DFT results

Calculations on the V_Sr^{×} defect in AlSr2BaO (Pmmm) (30-atom supercell, elemental reference states) with HSE (remark: doubtful: it includes the strain energy of another functional's geometry) yield a formation enthalpy of 1.14 eV. With r²SCAN, we obtain for the V_Cd^{×} defect (site 5 of 6) in Cd6MgSe6Te (R3m) (42-atom supercell, elemental reference states) a formation enthalpy of 3.95 eV. Calculations on a neutral N vacancy (site 4 of 4) in Ta6NbN7 (Amm2) (28-atom cell, from the pure elements) with r2SCAN+SOC yield a formation enthalpy of 5.07 eV. Calculations on the V_Ag^{×} defect (next to 7 Ag, 2 Au and 2 Zn) in ZnAg7Au3 (P3) (33-atom supercell, elemental reference states) with r2SCAN+SOC (remark: doubtful: it includes the strain energy of another functional's geometry) yield a formation enthalpy of 0.76 eV.